At the a collision-limit estimate on ωB97M(2)//PBE0-D3(BJ) level, the gas-phase reaction AlF3(PH3) → AlF3 + PH3 (remark: not checked against measurements) shows a log10 of an upper bound on the high-pressure rate constant in s⁻¹ at 200 °C of 8.0, a log10 of an upper bound on the high-pressure rate constant in s⁻¹ at 300 °C of 9.5 and a log10 of an upper bound on the high-pressure rate constant in s⁻¹ at 400 °C of 10.6.
According to DFT (r2SCAN), a Zn atom (bonded to 4 O; 2.21 Å from the defect) at an O vacancy (charge +2; the missing O was bonded to 1 In and 2 Zn; nearest metals Zn at 2.2 Å, In at 2.4 Å, Zn at 3.0 Å, Ga at 3.1 Å and Ga at 3.2 Å) in reduced-density amorphous InGaZnO$_4$ (ρ = 5.24 g cm⁻³) (remark: such values missed their lab check; a learned potential made the glass) has a nuclear quadrupole coupling constant C_Q of ⁶⁷Zn of 30.7 MHz and a η$_Q$ of 0.42.